Computed values

Oxygen incorporated on the carbon sublattice (O_C) (next to 3 Hf and 3 W) in Hf2WTiC4 in R3m (substitution level 1/16) was studied in r²SCAN, where its density of states within about 0.4 eV of the Fermi level equals 0.197 states/eV per atom.
Within HSE06, manganese incorporated on the palladium sublattice (Mn_Pd) in CsCl-type PdAl (substitution level 1/16) is found to have a density of states within about 0.4 eV of the Fermi level of 0.293 states/eV per atom.
Within v2-sregTM, a neutral Li interstitial in Sc2PAs in P4/mmm (32-atom cell) is found to have a density of states within about 0.4 eV of the Fermi level of 0.155 states/eV per atom.
Within rMGGAC, PdAu12Ag3 in P4/mmm is found to have a density of states within about 0.4 eV of the Fermi level of 0.289 states/eV per atom.
Within PBEsol, SrCuGa2Al in I-4m2 is found to have a density of states within about 0.4 eV of the Fermi level of 0.369 states/eV per atom.
Titanium incorporated on the yttrium sublattice (Ti_Y) in LaYRu2Si2 in P4mm (substitution level 1/4) was studied in HSE06, where its density of states within about 0.4 eV of the Fermi level equals 0.432 states/eV per atom.
Within PBEsol, AuIn2 in Fm-3m is found to have a density of states within about 0.4 eV of the Fermi level of 0.340 states/eV per atom.
Ca3Zn2As4 in C2/m was studied in PBEsol, where its density of states within about 0.4 eV of the Fermi level equals 0.157 states/eV per atom.